With scalar-relativistic r2SCAN, we obtain for the helium–arsenic neutral-atom pair in isolation (lowest state found, classical two-body scattering using the repulsive portion of V(R), COM collision energy) (remark: not checked against measurements) a momentum-transfer cross section (at 100 eV) of 1.37 Å², a momentum-transfer cross section (at 300 eV) of 0.659 Å², a momentum-transfer cross section (at 1000 eV) of 0.247 Å² and a momentum-transfer cross section (at 3000 eV) of 0.0892 Å².
Calculations on the niobium–rhenium neutral-atom pair in isolation (lowest state found, classical two-body scattering using the repulsive portion of V(R), COM collision energy) with scalar-relativistic r2SCAN (remark: not checked against measurements) yield a momentum-transfer cross section (at 100 eV) of 4.66 Å², a momentum-transfer cross section (at 300 eV) of 3.20 Å², a momentum-transfer cross section (at 1000 eV) of 1.91 Å² and a momentum-transfer cross section (at 3000 eV) of 1.07 Å².